{"compound": "Zn2SnO4", "space_group": "P4122", "system": "Mo on Zn's site, on the 4a site with 6 O neighbours at a mean 2.13 Å", "method": "HSE06", "remark": "a lower state may be missing", "300 K emission peak width (FWHM) for capture of a CBM electron by the +3 charge state [eV]": 0.68}
{"compound": "Mg3CdTe4", "space_group": "P-43m", "system": "Sn on Cd's site, an ordered alloy", "method": "HSE06", "300 K emission peak width (FWHM) for capture of a CBM electron by the +1 charge state [eV]": 0.35}
{"compound": "ordered Mg0.25Zn0.75Se", "space_group": "P-43m, no. 215", "system": "iron at the zinc position, alloy with an ordered atomic arrangement", "method": "HSE06", "remark": "this method missed its lab check on levels", "300 K emission peak width (FWHM) for capture of a CBM electron by the +1 charge state [eV]": 0.31}
{"compound": "ordered AlSb0.5As0.5", "space_group": "P-4m2, no. 115", "system": "rhodium at the aluminum position, alloy with an ordered atomic arrangement", "method": "HSE06", "emission FWHM at 300 K for hole capture in charge state -1 [eV]": 0.25}
{"compound": "Zn4SeS3", "space_group": "P-43m", "system": "interstitial Ta, an ordered alloy", "method": "DD-RSH-CAM", "remark": "a lower state may be missing; this method missed its lab check on levels", "300 K emission peak width (FWHM) for capture of a CBM electron by the +3 charge state [eV]": 0.29}
{"compound": "rhombohedral barium titanate", "system": "iron in an interstitial position", "method": "DD-RSH-CAM", "remark": "a lower state may be missing; a charge may not be stable; this method missed its lab check on levels", "emission FWHM at 300 K for hole capture in charge state +2 [eV]": 0.84}
{"compound": "GeAsSe", "space_group": "Pnna, no. 52", "system": "bismuth at the selenium position", "method": "HSE06", "remark": "not checked against measurements", "emission FWHM at 300 K for hole capture in charge state -1 [eV]": 0.21}
{"compound": "cubic diamond (carbon)", "system": "silver in an interstitial position", "method": "HSE06", "remark": "a lower state may be missing; not converged with the cell's size; this method missed its lab check on levels", "emission FWHM at 300 K for hole capture in charge state -1 [eV]": 0.30}
{"compound": "ordered Mg0.5Zn0.5Se", "space_group": "P-4m2, no. 115", "system": "titanium at the magnesium position, alloy with an ordered atomic arrangement", "method": "DD-RSH-CAM", "remark": "this method missed its lab check on levels", "emission FWHM at 300 K for hole capture in charge state 0 [eV]": 0.38}
{"compound": "ordered GeSe0.75S0.25", "space_group": "P-1, no. 2", "system": "cobalt at the germanium position, ordered alloy, Wyckoff 2i, site coordination 1 S + 2 Se, d_avg = 2.53 Å", "method": "HSE06", "remark": "this method missed its lab check on levels", "emission FWHM at 300 K for hole capture in charge state -1 [eV]": 0.31}